We ran r2SCAN, from the optical spectrum on Heusler AlTaNi2 and found that its free-carrier plasma frequency ω_p is 4.20 eV.

When Cr3Ti2Si [No. 194] is calculated with r2SCAN, from the optical spectrum, the free-carrier plasma frequency ω_p is 3.71 eV.